Simulation summary

intermetallic LaPdCuSn2 (P21/m), (010) surface, 8.9 Å slab
functional: r²SCAN
work function: 4.08 eV

Nb10C7 (niobium carbide) (C2/m), (010) surface, 15.5 Å slab
functional: r²SCAN
work function: 3.36 eV

Hg2Zn3Se4Te (R3m), (010) surface, 4.2 Å slab
functional: GGA-PBEsol
electron affinity: 3.87 eV

Li2AgMnCl6 (lithium silver manganese chloride) (P1)
functional: r²SCAN+rVV10
largest spin moment on one atom: 3.881 μB

TaMoSi (tantalum molybdenum silicide), film with its surfaces parallel to the (010) planes, approximately 12 Å in thickness, {100}-oriented with respect to the parent tetragonal axes
functional: GGA-PBEsol
density of states within about 0.2 eV of the Fermi level: 0.812 states/eV per atom

CaTiN2 (calcium titanium nitride) (Pmmn), Si replacing N (6-fold site), 1 out of 16
functional: r²SCAN
net spin moment of the cell: 1 μB
largest spin moment on one atom: 0.289 μB

Sr2PtNiO6 (R-3), La substituting for Sr, 1 in 6
functional: HSE03
net spin moment of the cell: 1 μB
largest spin moment on one atom: 1.336 μB

intermetallic Ni5Sn3 (Cmmm)
functional: PET-OMat-S (machine-learned potential)
volume: 14.5 Å³/atom

Ga4NP3 (P3m1), neutral P-on-Ga antisite (site 2 of 4), 32-atom supercell
functional: r²SCAN
remark: doubtful: a label or description may not fit the structure that was computed
mean outward shift of the defect site's first shell of neighbours: -0.338 Å

SrMgPt2Zn (I-4m2), neutral Zn-on-Pt antisite, 25-atom cell, from the pure elements
functional: r²SCAN+SOC
remark: doubtful: it includes the strain energy of another functional's geometry
formation energy: 1.38 eV

LaCo2Ga5 (Immm)
functional: r²SCAN+rVV10
formation energy: -0.43 eV/atom

SrSn2Se3 (P-3m1), As substituting for Se (next to 6 Sn), 1 in 12
functional: HSE
remark: doubtful
calculated widest gap near the Fermi level: 0.471 eV
net spin moment of the cell: 0.000 μB
largest spin moment on one atom: 0.000 μB

MgRuRhSi (magnesium ruthenium rhodium silicide) (F-43m), (110) surface, 10.5 Å slab
functional: BEEF-vdW
work function: 4.50 eV

LaInO3 (P63/mmc)
functional: TM
remark: doubtful: it includes the strain energy of another functional's geometry
formation energy: -2.62 eV/atom

Cd3Hg2SeTe4 (R3m), (11-20) surface, 9.1 Å slab
functional: PET-OMAD-S (machine-learned potential)
surface energy: 0.21 J/m2

CdZnO2 (cadmium zinc oxide) (I-42d), neutral vacant Cd site, 32-atom supercell
functional: r²SCAN
mean outward shift of the defect site's first shell of neighbours: 0.205 Å
largest shift of a host atom: 0.213 Å

intermetallic Pd7Ag (Fm-3m), neutral vacant Ag site, Ag-rich limit, 32-atom supercell
functional: PET-OMat-S (machine-learned potential)
formation energy: 1.20 eV

intermetallic MgZr2Pt2 (P4/mbm), neutral H interstitial, 30-atom supercell, referenced to the pure elements
functional: PET-OMAD-S (machine-learned potential)
formation energy: -0.43 eV

ThRuSi3 (thorium ruthenium silicide) (I4mm)
functional: OFR2
density of states within about 0.2 eV of the Fermi level: 0.363 states/eV per atom

Ta4V2C3 (tantalum vanadium carbide) (P3m1), Nb replacing Ta (site 3 of 4), 1 out of 16
functional: HSE
substitution energy: 0.17 eV

intermetallic CoAuIn (P3m1), (11-20) surface, 4.4 Å slab
functional: GGA-PBEsol
density of states within about 0.2 eV of the Fermi level: 0.971 states/eV per atom
spin polarisation near the Fermi level: -63.11 %
largest spin moment on one atom: 1.681 μB

ilmenite NiTiO3 (R-3), Mo substituting for Ti, 1 in 8
functional: r²SCAN
remark: not the ground state; doubtful
substitution energy: 4.35 eV

CdPbAsSb (Cc)
functional: r²SCAN+rVV10
density of states within about 0.4 eV of the Fermi level: 0.127 states/eV per atom

pyrite-type tin(IV) oxide (Pa-3), Ni replacing Sn, 1 out of 16
functional: DFT-LDA
remark: doubtful: it includes the strain energy of another functional's geometry
substitution energy: 4.04 eV